Calculations on antimony thiophosphate (C2, no. 5) with r2SCAN+rVV10 yield a magnetic moment per atom of 0.00 μB per atom.
With r²SCAN, we obtain for intermetallic RePtBe₄ (F4̄3m, no. 216) (remark: the magnetic order is undecided) a magnetic moment per atom of 0.06 μB per atom.
Calculations on the gadolinium yttrium oxide GdYO₃ (R3̄, no. 148) with r²SCAN yield a magnetic moment per atom of 0.00 μB per atom.
With r²SCAN, we obtain for the thallium silver scandium telluride TlAgSc₂Te₄ (Cmcm, no. 63) a magnetic moment per atom of 0.00 μB per atom.
Calculations on the magnesium manganese titanium oxide MgMnTi₃O₈ (Pmn2₁, no. 31) with r2SCAN+U yield a magnetic moment per atom of 0.00 μB per atom.
With PBEsol, we obtain for Sc3Zr5Ti (P-62m) a magnetic moment per atom of 0.00 μB per atom.
Calculations on the copper nickel vanadium oxide CuNiVO₄ (Cmcm, no. 63) with r²SCAN yield a magnetic moment per atom of 0.00 μB per atom.
With r²SCAN, we obtain for ilmenite-type lithium tantalate (R3̄, no. 148) a magnetic moment per atom of 0.00 μB per atom.
With PBEsol, we obtain for rocksalt yttrium monoxide a magnetic moment per atom of 0.00 μB per atom.
Calculations on GdW₂O₆N (Pa3̄, no. 205) with r²SCAN (remark: the magnetic order is undecided) yield a magnetic moment per atom of 0.70 μB per atom.
Calculations on the zirconium tantalum nitride Zr₄TaN₇ (C2, no. 5) with HSEsol yield a magnetic moment per atom of 0.00 μB per atom.
With r²SCAN, we obtain for MgHfF6 (Fm-3m) a magnetic moment per atom of 0.00 μB per atom.
Calculations on intermetallic K₃SnBi₂ (Cmcm, no. 63) with r2SCAN+rVV10 yield a magnetic moment per atom of 0.00 μB per atom.
With r²SCAN, we obtain for the strontium tin sulfide Sr₃SnS₄ (I4̄3m, no. 217) a magnetic moment per atom of 0.00 μB per atom.
With r²SCAN, we obtain for the magnesium chromium sulfide Mg₁₆Cr₃S₁₉ (R3, no. 146) (remark: the magnetic order is undecided) a magnetic moment per atom of 0.32 μB per atom.
With r²SCAN, we obtain for GaSi2PO2N4 (P1) a magnetic moment per atom of 0.00 μB per atom.
With r2SCAN+rVV10, we obtain for beryllium imide (Pmn2₁, no. 31) a magnetic moment per atom of 0.00 μB per atom.
Calculations on Sc₃Ge₂SbTe₈ (C2/m, no. 12) with r²SCAN yield a magnetic moment per atom of 0.00 μB per atom.
Calculations on HgIn4P5 (I-4) with r2SCAN+rVV10 yield a magnetic moment per atom of 0.00 μB per atom.
With HSE06, we obtain for La2TiO5 (Pnma) a magnetic moment per atom of 0.00 μB per atom.
Calculations on K₂TlSbTe₃ (P2₁3, no. 198) with PBEsol yield a magnetic moment per atom of 0.00 μB per atom.
Calculations on ZrSnSi2Se6 (P-31c) with r2SCAN+rVV10 yield a magnetic moment per atom of 0.00 μB per atom.
Calculations on the strontium iridium oxide SrIrO₄ (Cm, no. 8) with r²SCAN yield a magnetic moment per atom of 0.06 μB per atom.
Calculations on the platinum gallium germanide Pt₂Ga₃Ge (Pnma, no. 62) with r²SCAN yield a magnetic moment per atom of 0.00 μB per atom.
Calculations on α-vanadium pentoxide (Pmmn, no. 59) with r2SCAN+D4 yield a magnetic moment per atom of 0.00 μB per atom.
With HSE06, we obtain for the cadmium titanium oxide CdTi₃O₇ (Cc, no. 9) a magnetic moment per atom of 0.00 μB per atom.
Calculations on Nb₅Co₄CuAl₂Ge₃ (I4̄m2, no. 119) with r²SCAN yield a magnetic moment per atom of 0.00 μB per atom.
With r2SCANh, we obtain for Ti5O9 (P-1) a magnetic moment per atom of 0.00 μB per atom.
With r2SCAN+rVV10, we obtain for the strontium selenide SrSe₃ (P4̄2₁m, no. 113) a magnetic moment per atom of 0.00 μB per atom.
With r2SCANh, we obtain for the neodymium protactinium oxide NdPaO₄ (I4₁/amd, no. 141) (remark: 4f moments left out) a magnetic moment per atom of 0.00 μB per atom.
Calculations on Rb₂FeGeO₄ (I4̄, no. 82) with r2SCAN+U yield a magnetic moment per atom of 0.00 μB per atom.
With r²SCAN, we obtain for SrCa₄SnSi₂O₈I₄ (P1, no. 1) a magnetic moment per atom of 0.00 μB per atom.